DFT results

compound; space group; case; theory; remark; magnetic moment [μ_B/atom]
Ti4Fe2As3; -; (010) film, about 11 Å thick ({10-10} on the underlying hexagonal axes); DFT-PBEsol; -; 0.36
V2RhPd2; I4/mmm; (101) surface, 8.0 Å film; r2SCAN+D3(BJ); doubtful; 0.34
Ni6Co2Cu3Al; Immm, orthorhombic; -; DFT-r2SCAN; -; 0.52
RuCo2Cu; I-4m2; -; DFT-r2SCAN; -; 1.41
trirutile Cr2WO6 (100) surface; -; d_slab = 6.8 Å; DFT-PBEsol; not the ground state; 0.66
Ce2Ni2Sn; Immm, orthorhombic; -; PBEsol+SOC; -; 0.11
Cs4RuO4 (100) surface; I4/m, tetragonal; d_slab = 4.3 Å; r2SCAN+D3(BJ); not the ground state; 0.22
IrRh2CoAl4 (10-10) surface; R-3m, rhombohedral; d_slab = 6.0 Å; DFT-r2SCAN; -; 0.13